Ga3Pt2PdMg3 (P-62m) / r2SCAN / average Bader charge of Mg: 1.62 e / average Bader charge of Pd: -1.28 e / average Bader charge of Pt: -1.93 e / average Bader charge of Ga: 0.10 e
BaMg2Zn2 (I4/mmm) / r2SCAN / average Bader charge of Ba: 1.17 e / average Bader charge of Mg: 1.12 e / average Bader charge of Zn: -1.70 e
RhOsGdSi2 (I-4m2) / r2SCAN / average Bader charge of Gd: 1.67 e / average Bader charge of Os: -1.63 e / average Bader charge of Rh: -1.03 e / average Bader charge of Si: 0.50 e
Rb6MnS4 (P63mc) / r2SCAN+rVV10 / average Bader charge of Rb: 0.77 e / average Bader charge of Mn: 1.14 e / average Bader charge of S: -1.44 e